Computed values

Within vdW-DF-cx, fluorite-type tin dioxide (Fm-3m, No. 225) (remark: doubtful: it includes the strain energy of another functional's geometry) is found to have a total-energy difference E − E_Pbcn of 189.4 meV atom⁻¹.
Within r2SCAN, carbon diselenide (P4_2/mnm, No. 136) (initially P42/mnm) (remark: doubtful: it includes the strain energy of another functional's geometry) is found to have a total-energy difference E − E_Pbcn of 7.55 meV atom⁻¹.
Within MACE-MPA-0 (machine-learned potential), cubic zirconia is found to have a total-energy difference E − E_Pbcn of 45.71 meV atom⁻¹.
Within RPA@r2SCAN, rutile titanium dioxide (P4_2/mnm, No. 136) is found to have a total-energy difference E − E_Pbcn of 12.51 meV atom⁻¹.
Within r2SCAN, carbon dioxide (Cmce, No. 64) (remark: doubtful: it includes the strain energy of another functional's geometry) is found to have a total-energy difference E − E_Pbcn of -4.06 meV atom⁻¹.